First-principles data

PBE predicts that hafnium titanium nitride (Hf2TiN3) (space group C2/c) has a calculated density of 11.16 g/cm3, a nearest-neighbor distance averaged over all atoms of 2.205 angstrom, a lattice parameter along the a axis of 5.455 angstrom, a b-axis lattice constant of 9.468 angstrom, a unit cell dimension c of 5.459 angstrom and an angle β between the conventional lattice vectors a and c of 109.4 deg.
PBE predicts that Ga3PSb2 (space group C2221) has a calculated density of 5.047 g/cm3, a nearest-neighbor distance averaged over all atoms of 2.502 angstrom, a lattice parameter along the a axis of 5.983 angstrom, a b-axis lattice constant of 17.82 angstrom and a unit cell dimension c of 5.970 angstrom.
PBEsol gives PtVSi (space group F-43m) a calculated density of 9.934 g/cm3, a nearest-neighbor distance averaged over all atoms of 2.460 angstrom, a lattice parameter along the a axis of 5.680 angstrom and a mean V-site bond distance (CN = 4) of 2.460 angstrom.
PBEsol gives ordered PbHg2S1.5Te1.5 (space group P3m1) a calculated density of 7.079 g/cm3, a nearest-neighbor distance averaged over all atoms of 2.728 angstrom, a lattice parameter along the a axis of 4.490 angstrom, a unit cell dimension c of 22.78 angstrom and a mean Pb-site bond distance (CN = 4) of 2.875 angstrom.
PBE predicts that titanium chromium selenide (TiCrSe2) (space group P-3m1) has a calculated density of 5.922 g/cm3, a nearest-neighbor distance averaged over all atoms of 2.622 angstrom, a lattice parameter along the a axis of 3.672 angstrom, a unit cell dimension c of 6.192 angstrom and a mean Cr-site bond distance (CN = 6) of 2.618 angstrom.
As measured, SnAs (Fm-3m) has a = 5.692 Å (cubic). PBEsol gives rock salt SnAs a calculated density of 6.888 g/cm3, a nearest-neighbor distance averaged over all atoms of 2.858 angstrom, a lattice parameter along the a axis of 5.716 angstrom and a mean As-site bond distance (CN = 6) of 2.858 angstrom.
PBEsol gives ordered Zr0.5Ti0.5N (space group R-3m) a calculated density of 6.562 g/cm3, a nearest-neighbor distance averaged over all atoms of 2.171 angstrom, a lattice parameter along the a axis of 3.108 angstrom, a unit cell dimension c of 15.17 angstrom and a mean Ti-site bond distance (CN = 6) of 2.146 angstrom.
LDA gives MoReC2Se2 (space group P2/m) a calculated density of 8.630 g/cm3, a nearest-neighbor distance averaged over all atoms of 2.159 angstrom, a lattice parameter along the a axis of 5.153 angstrom, a b-axis lattice constant of 3.058 angstrom, a unit cell dimension c of 5.861 angstrom and an angle β between the conventional lattice vectors a and c of 104.8 deg.
PBEsol predicts that 4H-GeC has a calculated density of 5.920 g/cm3, a nearest-neighbor distance averaged over all atoms of 1.974 angstrom, a lattice parameter along the a axis of 3.222 angstrom, a unit cell dimension c of 10.56 angstrom and a mean Ge-site bond distance (CN = 4) of 1.976 angstrom.
PBEsol gives In2NSb (space group P-4m2) a calculated density of 6.416 g/cm3, a nearest-neighbor distance averaged over all atoms of 2.376 angstrom, a lattice parameter along the a axis of 3.887 angstrom, a unit cell dimension c of 6.258 angstrom and a mean Sb-site bond distance (CN = 4) of 2.817 angstrom.
PBE predicts that NbZrVN3 (space group Fmm2) has a calculated density of 7.075 g/cm3, a nearest-neighbor distance averaged over all atoms of 2.108 angstrom, a lattice parameter along the a axis of 4.423 angstrom, a b-axis lattice constant of 4.424 angstrom, a unit cell dimension c of 13.29 angstrom and a mean V-site bond distance (CN = 6) of 2.211 angstrom.
r2SCAN predicts that HgCd3S2Se2 (space group Pmm2) has a calculated density of 5.774 g/cm3, a nearest-neighbor distance averaged over all atoms of 2.585 angstrom, a lattice parameter along the a axis of 4.263 angstrom, a b-axis lattice constant of 4.265 angstrom, a unit cell dimension c of 12.02 angstrom and a mean Cd-site bond distance (CN = 4) of 2.604 angstrom.
PBE+D3(BJ) gives cadmium tin oxide (CdSn5O6) (space group P4mm) a calculated density of 6.299 g/cm3, a nearest-neighbor distance averaged over all atoms of 2.232 angstrom, a lattice parameter along the a axis of 3.889 angstrom, a unit cell dimension c of 13.98 angstrom and a mean Cd-site bond distance (CN = 4) of 2.203 angstrom.
In experiments on AlNi (Pm-3m), the density is 5.86 g/cm³ and a = 2.881 Å (B2). PBEsol gives CsCl-type AlNi a calculated density of 6.067 g/cm3, a nearest-neighbor distance averaged over all atoms of 2.479 angstrom, a lattice parameter along the a axis of 2.862 angstrom and a mean Al-site bond distance (CN = 8) of 2.479 angstrom.
PBEsol predicts that the Cr-Fe-Co-Ni compound CrFe2Co2Ni7 (space group P-4m2) has a calculated density of 9.027 g/cm3, a nearest-neighbor distance averaged over all atoms of 2.456 angstrom, a lattice parameter along the a axis of 3.500 angstrom, a unit cell dimension c of 10.39 angstrom and a mean Cr-site bond distance (CN = 12) of 2.456 angstrom.
r2SCAN gives In7AlP6Sb2 (space group Pm) a calculated density of 4.812 g/cm3, a nearest-neighbor distance averaged over all atoms of 2.543 angstrom, a lattice parameter along the a axis of 7.383 angstrom, a b-axis lattice constant of 4.242 angstrom, a unit cell dimension c of 14.11 angstrom and an angle β between the conventional lattice vectors a and c of 100.3 deg.
PBEsol gives ordered CaS0.5Se0.5 (space group P-6m2) a calculated density of 2.710 g/cm3, a nearest-neighbor distance averaged over all atoms of 2.811 angstrom, a lattice parameter along the a axis of 4.870 angstrom, a unit cell dimension c of 5.705 angstrom and a mean Ca-site bond distance (CN = 4) of 2.822 angstrom.
PBE gives titanium vanadium oxide (TiVO4) (space group C2/c) a calculated density of 4.351 g/cm3, a nearest-neighbor distance averaged over all atoms of 1.885 angstrom, a lattice parameter along the a axis of 9.207 angstrom, a b-axis lattice constant of 5.858 angstrom, a unit cell dimension c of 9.217 angstrom and an angle β between the conventional lattice vectors a and c of 90.52 deg.
PBEsol predicts that MoCrGe2S2 (space group P2/m) (remark: not the ground state) has a calculated density of 5.786 g/cm3, a nearest-neighbor distance averaged over all atoms of 2.352 angstrom, a lattice parameter along the a axis of 6.039 angstrom, a b-axis lattice constant of 2.837 angstrom, a unit cell dimension c of 6.050 angstrom and an angle β between the conventional lattice vectors a and c of 98.33 deg.
r2SCAN predicts that lead zirconium nitride (PbZrN2) (space group P4/nmm) has a calculated density of 8.239 g/cm3, a nearest-neighbor distance averaged over all atoms of 2.136 angstrom, a lattice parameter along the a axis of 4.043 angstrom, a unit cell dimension c of 8.052 angstrom and a mean Zr-site bond distance (CN = 5) of 2.151 angstrom.
PBE gives BaSiO2S (space group P4/mmm) a calculated density of 5.136 g/cm3, a nearest-neighbor distance averaged over all atoms of 2.237 angstrom, a lattice parameter along the a axis of 4.035 angstrom, a unit cell dimension c of 4.557 angstrom and a mean Si-site bond distance (CN = 4) of 2.017 angstrom.
In experiments on BaS2 (YbS2 type, C2/c), the density is 3.84 g/cm³ (single crystal, X-ray density, X-ray diffraction). PBE gives barium sulfide (BaS2) (space group I4/mmm) a calculated density of 3.593 g/cm3, a nearest-neighbor distance averaged over all atoms of 2.508 angstrom, a lattice parameter along the a axis of 4.332 angstrom, a unit cell dimension c of 9.922 angstrom and an average distance from the S site to its first coordination shell of 2.139 angstrom.
PBE predicts that cadmium magnesium molybdenum oxide (Cd2MgMoO6) (space group I4/m) has a calculated density of 6.157 g/cm3, a nearest-neighbor distance averaged over all atoms of 2.019 angstrom, a lattice parameter along the a axis of 5.567 angstrom, a unit cell dimension c of 7.676 angstrom and a mean Cd-site bond distance (CN = 12) of 2.782 angstrom.
LDA predicts that ordered Ga0.5Al0.5Sb (space group P-4m2) has a calculated density of 4.986 g/cm3, a nearest-neighbor distance averaged over all atoms of 2.636 angstrom, a lattice parameter along the a axis of 4.314 angstrom, a unit cell dimension c of 6.088 angstrom and a mean Sb-site bond distance (CN = 4) of 2.640 angstrom.